First-principles data

ScCoAl2 (#63)
functional: a learned potential, on a structure that the potential relaxed and DFT didn't
MLIP-relaxed volume (no DFT relaxation): 15.77 Å³/atom
E_f (MLIP energy and geometry, not DFT-relaxed): -0.543 eV atom⁻¹
MLIP energy above competing phases (MLIP-relaxed structure, no DFT relaxation): 28 meV per atom

NaNi4Co3O12 (Im-3)
functional: a learned potential, on a structure that the potential relaxed and DFT didn't
MLIP-relaxed volume (no DFT relaxation): 8.95 Å³/atom
E_f (MLIP energy and geometry, not DFT-relaxed): -1.051 eV atom⁻¹
MLIP energy above competing phases (MLIP-relaxed structure, no DFT relaxation): 149 meV per atom

Ag2B4O7 (#110)
functional: a learned potential, on a structure that the potential relaxed and DFT didn't
MLIP-relaxed volume (no DFT relaxation): 10.47 Å³/atom
E_f (MLIP energy and geometry, not DFT-relaxed): -2.113 eV atom⁻¹
MLIP energy above competing phases (MLIP-relaxed structure, no DFT relaxation): 22 meV per atom

Li4B5C3 (#187)
functional: a learned potential, on a structure that the potential relaxed and DFT didn't
MLIP-relaxed volume (no DFT relaxation): 7.87 Å³/atom
E_f (MLIP energy and geometry, not DFT-relaxed): -0.284 eV atom⁻¹
MLIP energy above competing phases (MLIP-relaxed structure, no DFT relaxation): 127 meV per atom

Li2Pd2H3 (Cmmm)
functional: a learned potential, on a structure that the potential relaxed and DFT didn't
MLIP-relaxed volume (no DFT relaxation): 8.76 Å³/atom
E_f (MLIP energy and geometry, not DFT-relaxed): -0.324 eV atom⁻¹
MLIP energy above competing phases (MLIP-relaxed structure, no DFT relaxation): 47 meV per atom

BaBi2O (#164)
functional: a learned potential, on a structure that the potential relaxed and DFT didn't
MLIP-relaxed volume (no DFT relaxation): 30.76 Å³/atom
E_f (MLIP energy and geometry, not DFT-relaxed): -1.311 eV atom⁻¹
MLIP energy above competing phases (MLIP-relaxed structure, no DFT relaxation): 126 meV per atom

AgAsSe (#33)
functional: a learned potential, on a structure that the potential relaxed and DFT didn't
MLIP-relaxed volume (no DFT relaxation): 25.91 Å³/atom
E_f (MLIP energy and geometry, not DFT-relaxed): 0.042 eV atom⁻¹
MLIP energy above competing phases (MLIP-relaxed structure, no DFT relaxation): 151 meV per atom

Sc3Ge2O4 (#123)
functional: a learned potential, on a structure that the potential relaxed and DFT didn't
MLIP-relaxed volume (no DFT relaxation): 14.51 Å³/atom
E_f (MLIP energy and geometry, not DFT-relaxed): -2.684 eV atom⁻¹
MLIP energy above competing phases (MLIP-relaxed structure, no DFT relaxation): 320 meV per atom

Hf2ReB2 (#127)
functional: a learned potential, on a structure that the potential relaxed and DFT didn't
MLIP-relaxed volume (no DFT relaxation): 12.96 Å³/atom
E_f (MLIP energy and geometry, not DFT-relaxed): -0.800 eV atom⁻¹
MLIP energy above competing phases (MLIP-relaxed structure, no DFT relaxation): -20 meV per atom

MgTe3 (R-3m)
functional: a learned potential, on a structure that the potential relaxed and DFT didn't
MLIP-relaxed volume (no DFT relaxation): 28.68 Å³/atom
E_f (MLIP energy and geometry, not DFT-relaxed): -0.211 eV atom⁻¹
MLIP energy above competing phases (MLIP-relaxed structure, no DFT relaxation): 355 meV per atom

Ba3AlN3 (#12)
functional: a learned potential, on a structure that the potential relaxed and DFT didn't
MLIP-relaxed volume (no DFT relaxation): 19.12 Å³/atom
E_f (MLIP energy and geometry, not DFT-relaxed): -0.837 eV atom⁻¹
MLIP energy above competing phases (MLIP-relaxed structure, no DFT relaxation): 49 meV per atom

Be5Al3B4 (#215)
functional: a learned potential, on a structure that the potential relaxed and DFT didn't
MLIP-relaxed volume (no DFT relaxation): 9.62 Å³/atom
E_f (MLIP energy and geometry, not DFT-relaxed): -0.054 eV atom⁻¹
MLIP energy above competing phases (MLIP-relaxed structure, no DFT relaxation): 38 meV per atom

Ta2Nb2In (#139)
functional: a learned potential, on a structure that the potential relaxed and DFT didn't
MLIP-relaxed volume (no DFT relaxation): 18.46 Å³/atom
E_f (MLIP energy and geometry, not DFT-relaxed): -0.039 eV atom⁻¹
MLIP energy above competing phases (MLIP-relaxed structure, no DFT relaxation): 20 meV per atom

Na3SrO (#129)
functional: a learned potential, on a structure that the potential relaxed and DFT didn't
MLIP-relaxed volume (no DFT relaxation): 28.25 Å³/atom
E_f (MLIP energy and geometry, not DFT-relaxed): -1.188 eV atom⁻¹
MLIP energy above competing phases (MLIP-relaxed structure, no DFT relaxation): 44 meV per atom

Cu6In7N6 (#115)
functional: a learned potential, on a structure that the potential relaxed and DFT didn't
MLIP-relaxed volume (no DFT relaxation): 14.85 Å³/atom
E_f (MLIP energy and geometry, not DFT-relaxed): 0.054 eV atom⁻¹
MLIP energy above competing phases (MLIP-relaxed structure, no DFT relaxation): 110 meV per atom

Lu2IrB2 (#127)
functional: a learned potential, on a structure that the potential relaxed and DFT didn't
MLIP-relaxed volume (no DFT relaxation): 14.10 Å³/atom
E_f (MLIP energy and geometry, not DFT-relaxed): -0.672 eV atom⁻¹
MLIP energy above competing phases (MLIP-relaxed structure, no DFT relaxation): 168 meV per atom

La2PtB5 (P4/mbm)
functional: a learned potential, on a structure that the potential relaxed and DFT didn't
MLIP-relaxed volume (no DFT relaxation): 13.78 Å³/atom
E_f (MLIP energy and geometry, not DFT-relaxed): -0.475 eV atom⁻¹
MLIP energy above competing phases (MLIP-relaxed structure, no DFT relaxation): 251 meV per atom

KNbWO2Cl4 (Pmm2)
functional: a learned potential, on a structure that the potential relaxed and DFT didn't
MLIP-relaxed volume (no DFT relaxation): 20.84 Å³/atom
E_f (MLIP energy and geometry, not DFT-relaxed): -1.737 eV atom⁻¹
MLIP energy above competing phases (MLIP-relaxed structure, no DFT relaxation): 166 meV per atom

IrPt2Al6 (#164)
functional: a learned potential, on a structure that the potential relaxed and DFT didn't
MLIP-relaxed volume (no DFT relaxation): 16.84 Å³/atom
E_f (MLIP energy and geometry, not DFT-relaxed): -0.825 eV atom⁻¹
MLIP energy above competing phases (MLIP-relaxed structure, no DFT relaxation): 59 meV per atom

KBiTi2O6 (Pmma)
functional: a learned potential, on a structure that the potential relaxed and DFT didn't
MLIP-relaxed volume (no DFT relaxation): 11.86 Å³/atom
E_f (MLIP energy and geometry, not DFT-relaxed): -2.582 eV atom⁻¹
MLIP energy above competing phases (MLIP-relaxed structure, no DFT relaxation): 51 meV per atom

Pb2Sn2O7 (Fd-3m)
functional: a learned potential, on a structure that the potential relaxed and DFT didn't
MLIP-relaxed volume (no DFT relaxation): 13.14 Å³/atom
E_f (MLIP energy and geometry, not DFT-relaxed): -1.439 eV atom⁻¹
MLIP energy above competing phases (MLIP-relaxed structure, no DFT relaxation): 125 meV per atom

Zr8Re (R-3)
functional: a learned potential, on a structure that the potential relaxed and DFT didn't
MLIP-relaxed volume (no DFT relaxation): 21.83 Å³/atom
E_f (MLIP energy and geometry, not DFT-relaxed): -0.054 eV atom⁻¹
MLIP energy above competing phases (MLIP-relaxed structure, no DFT relaxation): 19 meV per atom

silver metaborate (#92)
functional: a learned potential, on a structure that the potential relaxed and DFT didn't
MLIP-relaxed volume (no DFT relaxation): 10.26 Å³/atom
E_f (MLIP energy and geometry, not DFT-relaxed): -1.661 eV atom⁻¹
MLIP energy above competing phases (MLIP-relaxed structure, no DFT relaxation): 91 meV per atom

CoNi3Be4B (I4mm)
functional: a learned potential, on a structure that the potential relaxed and DFT didn't
MLIP-relaxed volume (no DFT relaxation): 8.32 Å³/atom
E_f (MLIP energy and geometry, not DFT-relaxed): -0.353 eV atom⁻¹
MLIP energy above competing phases (MLIP-relaxed structure, no DFT relaxation): 52 meV per atom

LiV2N3 (#186)
functional: a learned potential, on a structure that the potential relaxed and DFT didn't
MLIP-relaxed volume (no DFT relaxation): 8.63 Å³/atom
E_f (MLIP energy and geometry, not DFT-relaxed): -0.842 eV atom⁻¹
MLIP energy above competing phases (MLIP-relaxed structure, no DFT relaxation): 148 meV per atom

NaPd3B (#221)
functional: a learned potential, on a structure that the potential relaxed and DFT didn't
MLIP-relaxed volume (no DFT relaxation): 14.39 Å³/atom
E_f (MLIP energy and geometry, not DFT-relaxed): -0.245 eV atom⁻¹
MLIP energy above competing phases (MLIP-relaxed structure, no DFT relaxation): 48 meV per atom

Ti4V2O13 (#15)
functional: a learned potential, on a structure that the potential relaxed and DFT didn't
MLIP-relaxed volume (no DFT relaxation): 10.26 Å³/atom
E_f (MLIP energy and geometry, not DFT-relaxed): -2.899 eV atom⁻¹
MLIP energy above competing phases (MLIP-relaxed structure, no DFT relaxation): 21 meV per atom

NaPd5Ge2 (#140)
functional: a learned potential, on a structure that the potential relaxed and DFT didn't
MLIP-relaxed volume (no DFT relaxation): 15.10 Å³/atom
E_f (MLIP energy and geometry, not DFT-relaxed): -0.376 eV atom⁻¹
MLIP energy above competing phases (MLIP-relaxed structure, no DFT relaxation): 130 meV per atom

Ni2GaAl (#25)
functional: a learned potential, on a structure that the potential relaxed and DFT didn't
MLIP-relaxed volume (no DFT relaxation): 13.95 Å³/atom
E_f (MLIP energy and geometry, not DFT-relaxed): -0.465 eV atom⁻¹
MLIP energy above competing phases (MLIP-relaxed structure, no DFT relaxation): 107 meV per atom

Tl2ReTcS4 (#1)
functional: a learned potential, on a structure that the potential relaxed and DFT didn't
MLIP-relaxed volume (no DFT relaxation): 23.26 Å³/atom
E_f (MLIP energy and geometry, not DFT-relaxed): -0.497 eV atom⁻¹
MLIP energy above competing phases (MLIP-relaxed structure, no DFT relaxation): 33 meV per atom

ZnVPN4 (R3)
functional: a learned potential, on a structure that the potential relaxed and DFT didn't
MLIP-relaxed volume (no DFT relaxation): 11.86 Å³/atom
E_f (MLIP energy and geometry, not DFT-relaxed): -0.439 eV atom⁻¹
MLIP energy above competing phases (MLIP-relaxed structure, no DFT relaxation): 229 meV per atom